DFT results

At the r2SCAN-D4/SMD//B3LYP-D4 level, the aqueous cleavage of the Si-H bond of Si(OH)-H on an edge of a ten-atom cage cut from silicon and capped with H, as on a (100) face (a cluster model of silicon) by F⁻ (3 further explicit waters, etchant at 1 mol/L, associative path) (remark: this method missed its lab check; the change with temperature is unreliable) shows a log10(k_Eyring/s⁻¹) per bond at 80 °C with 1 mol/L etchant of 1.2.
According to HSE06 on r2SCAN geometries, a primary C recoil in silicon carbide (SiC) (space group F-43m) (bonded to 4 Si, 184-atom cell at 0 K, kicked along [1 0.08 0.09], 55° from pointing at a bonded neighbour, on a line that passes 0.5 Å from the C atom 4.3 Å ahead, one trajectory after a recoil of 22.6 eV) (remark: not checked against measurements) has a total formation energy of the relaxed residual defects of 11.74 eV.
At the PBE0-D3(BJ) level, gaseous [In(OSiMe3)3]2 shows a molecular dipole moment of 0.03 D, a highest occupied molecular orbital (HOMO) energy of -7.63 eV, a calculated E_LUMO − E_HOMO of 6.11 eV, a zero-point vibrational energy of 1816.1 kJ/mol, an absolute entropy at 298 K (standard state) of 1312 J/(mol K) and a harmonic wavenumber of the strongest infrared band of 870 cm-1.
According to r2SCAN+rVV10, a free-standing (100) slab of tetragonal (P42/nmc) HfO2 with 8 cation layers (indexed on a 3.6 × 3.6 × 5.2 Å cell, with 1 × (O replaced by 2 F) on each face per 37 Å² cell) (remark: not checked against measurements) has a bulk energy of the parent phase with respect to monoclinic P21/c bulk of 127.8 meV per cation.
At the LAK + Boltzmann transport with a constant mean free path level, NiSc2 (space group Fd-3m) (r2SCAN structure) (remark: the same calculation in r2SCAN missed its lab check) shows a normal Hall coefficient at 295 K (low field, negative for n-type conduction) of 1.46 ×10⁻¹⁰ m³/C.
At the r2SCAN+rVV10//rev-vdW-DF2 level, the dissociation of adsorbed ZnCl2 into adsorbed ZnCl and Cl on Rh(111) (remark: this method puts whole depositions too far uphill; the slab's lower magnetic state isn't used) shows a ΔE_rxn (species adsorbed separately) of -0.31 eV.
According to RPBE//rev-vdW-DF2, the Ti(CH2)* → Ti* + CH2* step on nitrogen/titanium-terminated TiN(100) (remark: this method puts whole depositions too far uphill) has a ΔE_rxn (species adsorbed separately) of 1.86 eV.
According to HISS + transition-state theory with r2SCAN prefactors, an O vacancy in amorphous Ga-Zn oxide (Ga:Zn = 1:5) (150-atom sample no. 6) (remark: a learned potential made the glass; not checked against measurements; corrected for the glass's own relaxation) has a log D (base 10, D in cm²/s) at 100 °C with E_F pinned at the CBM and trapping in the 0 charge state of -25.1, a log D (base 10, D in cm²/s) at 200 °C with E_F pinned at the CBM and trapping in the 0 charge state of -19.8, a log D (base 10, D in cm²/s) at 300 °C with E_F pinned at the CBM and trapping in the 0 charge state of -16.3 and a log D (base 10, D in cm²/s) at 400 °C with E_F pinned at the CBM and trapping in the 0 charge state of -13.8.
According to PBE0-D3(BJ)//ωB97X-D3(BJ), the gas-phase ligand exchange MoH2Cp2 + Al(CH3)3 → MoH(CH3)Cp2 + AlH(CH3)2 (remark: not checked against measurements) has a ΔH_rxn at 298 K of 85.5 kJ/mol.
According to transition-state theory on optB88-vdW//r2SCAN+rVV10, the reaction O-H* + Mo(PhEt)2 → O-Mo(PhEt)(PhEt·H)* (Mo(PhEt)2 = bis(ethylbenzene)molybdenum) at a full inhibitor layer of (dimethylamino)trimethylsilane (bound by SiMe3(NMe2) + H* → SiC3H9* + C2H7N; 2.7 per nm²), less one molecule per cell, on amorphous Al2O3 surface with an OH density of 7.2 nm⁻² (1.11 nm² cell, gas at 10 Pa) (remark: not checked against measurements; one patch of a glass that a learned potential made; the slab has a lower form; with estimated vibrations) has a log10 of the back-reaction rate constant in s⁻¹ at 250 °C of 9.5.
At the ωB97M-V//PBE0-D3(BJ) level, the gas-phase reaction Sc(Me-amd)Cp2 → ScHCp2 + CH3NC(CH3)NCH2 (Me-amd: N,N'-dimethylacetamidinate) (remark: not checked against measurements) shows an enthalpy of reaction at 298 K of 323.6 kJ/mol.
At the HSE06 on r2SCAN geometries level, an O atom (bonded to 3 In; 2.64 Å from the defect) at interstitial H (charge -1; as H on metal; nearest metals In at 1.8 Å, In at 2.1 Å, Zn at 2.3 Å, In at 3.2 Å and In at 3.3 Å) in a-InGaZnO (In:Ga:Zn = 5:1:3) (remark: such values missed their lab check; a learned potential made the glass; usually not the lowest form at this charge; includes a lasting rearrangement of the glass) shows a ¹⁷O QCC (C_Q) of 4.73 MHz.
According to harmonic transition-state theory on optB88-vdW//rev-vdW-DF2, the dissociation of adsorbed RuO3 into adsorbed RuO2 and O on Ru(0001) (remark: the same calculation in rev-vdW-DF2 missed its lab check on barriers; the saddle has no imaginary mode on a rigid slab) has a log₁₀ of the forward rate constant k_f (s⁻¹) at 200 °C of 9.2, a log₁₀ of the forward rate constant k_f (s⁻¹) at 300 °C of 9.9, a log₁₀ of the forward rate constant k_f (s⁻¹) at 400 °C of 10.3, a log10 of the reverse rate constant in s⁻¹ at 300 °C, per site at unit coverages of 3.5 and a common logarithm of the reaction probability per molecule striking the surface from the gas at 300 °C of 0.0.
According to DD-r2SCAN, a substitutional platinum dopant (Pt_Si) in silicon-I (net spin 0 μB at charge +2 and 1 μB at charge +1) (remark: from an extrapolated curve; such barriers missed their lab check, and real ones can be far lower) has a height of the crossing point above the initial-state minimum in the configuration coordinate diagram, electron capture at q = +2 of 2.04 eV.
According to HSE06 on r2SCAN geometries, an In atom (with a share of the trapped electrons; neighbours O at 2.11, 2.26 and 2.28 Å; nearest metal In at 3.06 Å; 1.67 Å from the defect) at an O vacancy (charge 0; the missing O was bonded to 4 In; nearest metals In at 1.7 Å, In at 2.2 Å, In at 2.3 Å, In at 2.6 Å and Zn at 3.1 Å) in non-crystalline In-Zn oxide of metal composition In:Zn = 1:1 (remark: such values missed their lab check, which had only other elements; a learned potential made the glass; includes a lasting rearrangement of the glass) has a C_Q(¹¹⁵In) of 287 MHz and an EFG asymmetry parameter η of 0.49.
According to HSE06 on r2SCAN geometries, an O atom (bonded to 1 In and 2 Ga at 1.85 to 2.27 Å) in amorphous In-Ga-Zn oxide (In:Ga:Zn = 2:2:1) (defect-free, quenched sample 5) (remark: such values missed their lab check; a learned potential made the glass) has a ¹⁷O QCC (C_Q) of 5.55 MHz.
According to CCSD(T)//ωB97X-D3(BJ), gaseous TaCl2Br (name: bromodichlorotantalum) (remark: not checked against measurements; a ground state's spin is unsure) has a VIE of 7.60 eV, an adiabatic ionization energy (AIE) of 7.38 eV, an EA_vert of 1.47 eV and an electron affinity E(optimized neutral) − E(optimized anion) of 1.53 eV.
At the r2SCAN + spin-orbit coupling + Boltzmann transport with a constant mean free path level, rock-salt palladium hydride (r2SCAN structure) (remark: the same calculation in r2SCAN missed its lab check; the lattice has imaginary phonons at 295 K in one or more functionals) shows a normal Hall coefficient at 295 K (low field, negative for n-type conduction) of -0.252 ×10⁻¹⁰ m³/C.
At the PBEsol ΔSCF on HSE06 geometries level, a Ge atom (bonded to 2 O at 1.76 to 1.78 Å and 2 Ge at 2.47 Å; 0.6 Å into the Ge from the interface) in a stack of SiO2 on Ge(001) (remark: atoms' shifts narrowly missed their lab check; one small model of the interface) shows a Ge 2p BE shift (reference: mean Ge⁰ peak position inside the Ge layer) of 0.76 eV, an initial-state Ge 2p CLS (vs. Ge interior average) of 0.15 eV and a final-state term of ΔE_B(Ge 2p) relative to the mean line in the Ge interior of 0.61 eV.
According to RPBE ΔSCF on r2SCAN+rVV10 geometries, an O atom (bonded to C, and to 2 Mo of the surface) of intact adsorbed tBuCOOH on Mo(110)-(2×1) with 0.5 ML of O in threefold hollow sites (coverage 0.89 per nm²) (remark: not checked against measurements) has a core-level O 1s binding-energy shift (relative to O bonded to C in gaseous tBuCOOH, after adding the adsorbate-free surface's work function) of -0.27 eV.
At the ωB97M-V//ωB97X-D3(BJ) level, the gas-phase dissociative electron attachment e⁻ + SiMeBr → SiMe + Br⁻ (remark: not checked against measurements) shows a thermochemical onset at 0 K of 0.63 eV.
According to r2SCAN, a Ga atom (bonded to 4 O at 1.82 to 1.87 Å) in a-InGaZnO (In:Ga:Zn = 2:1:2) (defect-free, quenched sample 2) (remark: such values missed their lab check; a learned potential made the glass) has a ⁷¹Ga quadrupolar coupling constant C_Q of 9.9 MHz and an EFG asymmetry parameter η of 0.25.
At the transition-state theory on rev-vdW-DF2//r2SCAN+rVV10 level, the reaction HfCp(NMe2)3 → C11H22HfN3* + H* (by C-H scission; HfCp(NMe2)3 = (cyclopentadienyl)tris(dimethylamido)hafnium) on bare Cu(111) (0.88 nm² cell, gas at 10 Pa) (remark: this method missed its lab check on sticking probabilities; crowded by its periodic images) shows an activation energy for reaction out of the adsorbed state from the Arrhenius equation at 250 °C of 0.33 eV and a decadic logarithm of the rate coefficient in s⁻¹ for reaction out of the adsorbed state at 250 °C of 11.8.
According to RPBE on r2SCAN geometries, vacancy-mediated migration of nickel in pentatitanium trisilicide (Ti5Si3) (space group P63/mcm) (on Ti's site, paired with a vacancy of Ti) (remark: the same calculation in r2SCAN missed its lab check; a lower electronic state may exist) has a diffusion activation energy at constant vacancy concentration of 2.28 eV.